DFT results

With r2SCAN, we obtain for trigonal Mg2SrP2 (space group P-3m1) a net magnetic moment of 0.00 μB per atom.
Calculations on triclinic CuAg2AsO4 (space group P1) with r2SCAN yield a net magnetic moment of 0.00 μB per atom.
With r2SCAN, we obtain for cubic tantalum mononitride (space group Pm-3m) a net magnetic moment of 0.00 μB per atom.
With PBEsol, we obtain for Ir2AgP2Cl (space group I4/mmm) a net magnetic moment of 0.00 μB per atom.
Calculations on monoclinic VNb2S4 (space group P21/m) with r2SCAN yield a net magnetic moment of 0.00 μB per atom.
Calculations on hexagonal W9Si18N36F (space group P-6m2) with r2SCAN yield a net magnetic moment of 0.00 μB per atom.
With r2SCAN, we obtain for rhombohedral mercury(II) orthoborate (space group R-3c) a net magnetic moment of 0.00 μB per atom.
Calculations on LiGaSi2O6 (space group P21/c) with r2SCAN yield a net magnetic moment of 0.00 μB per atom.
With r2SCAN+rVV10, we obtain for cinnabar-type HgSe (space group P3121) a net magnetic moment of 0.00 μB per atom.
With r2SCAN, we obtain for tetragonal silver metagermanate (space group I4/m) a net magnetic moment of 0.00 μB per atom.
With r2SCAN+rVV10, we obtain for OsSiS (space group P21/c) a net magnetic moment of 0.00 μB per atom.
With r2SCAN, we obtain for trigonal CuNi2Co2 (space group P-3m1) (remark: the magnetic order is undecided) a net magnetic moment of 0.00 μB per atom.
Calculations on orthorhombic MnTbCsS3 (space group Cmcm) with r2SCAN+rVV10 (remark: 4f moments left out) yield a net magnetic moment of 0.00 μB per atom.
Calculations on tetragonal Ga3HgPd2Rh2 (space group P4/mmm) with r2SCAN yield a net magnetic moment of 0.00 μB per atom.
With r2SCAN+D4, we obtain for rhombohedral Mo6TiS14Cl12 (space group R-3m) a net magnetic moment of 0.00 μB per atom.
Calculations on trigonal Ga2NiSe4 (space group P-3m1) with r2SCAN+rVV10 yield a net magnetic moment of 0.00 μB per atom.
Calculations on Y3C4I2 (space group C2/m) with rev-vdW-DF2 yield a net magnetic moment of 0.00 μB per atom.
Calculations on orthorhombic NiSc (space group Pnma) with r2SCAN yield a net magnetic moment of 0.00 μB per atom.
With PBEsol, we obtain for trigonal Hg2Sc7B12 (space group P-3m1) a net magnetic moment of 0.00 μB per atom.
Calculations on hexagonal Mg3B4 (space group P63/mmc) with r2SCAN yield a net magnetic moment of 0.00 μB per atom.
Calculations on TaIr2 (space group Pnma) with LDA yield a net magnetic moment of 0.00 μB per atom.
With r2SCAN+rVV10, we obtain for monoclinic PtNiCuTe3 (space group C2/m) a net magnetic moment of 0.00 μB per atom.
With r2SCAN+U+rVV10, we obtain for orthorhombic TiZrCuO5 (space group P212121) a net magnetic moment of 0.00 μB per atom.
Calculations on ZrN2 (space group I4/mcm) with r2SCAN yield a net magnetic moment of 0.00 μB per atom.